r²SCAN+rVV10 gives Y4Bi2SbAs in P2/m a wavelength (dip in reflectance) of 500 nm and a reflectance (dip in reflectance) of 36 %. r²SCAN predicts that tetragonal Zr₄Ag₅ in I4/mmm has a wavelength (dip in reflectance) of 720 nm and a reflectance (dip in reflectance) of 56 %. r²SCAN predicts that cubic BaHg₄F₁₂ in Im3̄m has a wavelength (dip in reflectance) of 530 nm and a reflectance (dip in reflectance) of 0.0 %. r²SCAN predicts that tetragonal Sc₂HfAs₂ in P4/mbm has a wavelength (dip in reflectance) of 440 nm and a reflectance (dip in reflectance) of 38 %. r²SCAN gives cubic TiVMoIr in F4̄3m a wavelength (dip in reflectance) of 560 nm and a reflectance (dip in reflectance) of 60 %. r²SCAN predicts that ZrRh5As in P4/mmm has a wavelength (dip in reflectance) of 630 nm and a reflectance (dip in reflectance) of 51 %. r²SCAN gives trigonal SrMgCu₂Zn₂ in P3̄m1 a wavelength (dip in reflectance) of 520 nm and a reflectance (dip in reflectance) of 50 %. r²SCAN predicts that orthorhombic La₂IrIn in Cmcm has a wavelength (dip in reflectance) of 520 nm and a reflectance (dip in reflectance) of 39 %. r²SCAN gives orthorhombic Ti₆Co₂Pt in Immm a wavelength (dip in reflectance) of 450 nm and a reflectance (dip in reflectance) of 55 %. r²SCAN+rVV10 predicts that orthorhombic YTe₂ in Immm has a wavelength (dip in reflectance) of 500 nm and a reflectance (dip in reflectance) of 23 %. r²SCAN predicts that cubic SrYMg₄ in F4̄3m has a wavelength (dip in reflectance) of 520 nm and a reflectance (dip in reflectance) of 38 %. r²SCAN gives orthorhombic TaRhCu in Ama2 a wavelength (dip in reflectance) of 740 nm and a reflectance (dip in reflectance) of 45 %.